1. amorphous InGaZnO4, Zn atom (bonded to 3 O; to 5 O without the defect; 1.78 Å from the defect) at an O vacancy (charge 0; the missing O was bonded to 1 Ga and 2 Zn; nearest metals Zn at 1.6 Å, Ga at 1.7 Å, Zn at 1.8 Å, Zn at 2.7 Å and Zn at 3.3 Å): r2SCAN (remark: not checked against measurements; a learned potential made the glass; with the core hole its sign may differ) Zn 1s binding energy shift in the initial-state approximation, relative to the Zn mean in the pristine film 0.78 eV, change in the atom's initial-state Zn 1s binding energy on introducing the defect 0.91 eV